GeVO4(310) [I41md, no. 109], outermost layer 2 O, subsurface GeV, from the bulk band edges by hybrid DFT (HSE06) => electron affinity 5.2 eV